Computed values

When NiCuLaGe2 (I-4m2) is calculated with GGA-PBEsol, the reflectivity R(λ = 589 nm) is 44.56 %, the real refractive index (589 nm) is 2.985, the optical extinction coefficient at a wavelength of 589 nm is 2.379, the real refractive index (193 nm) is 1.624 and the optical extinction coefficient at a wavelength of 193 nm is 2.426.
When cubic TiBaO3 (strained +4.5% in shear between [001] and [110]) is calculated with GGA-PBEsol, the nearest-neighbor distance averaged over all atoms is 2.142 Å, the shortest Ba–X distance (X in the first shell) is 2.764 Å and the longest Ba–X distance (X = first-shell neighbor) is 2.853 Å.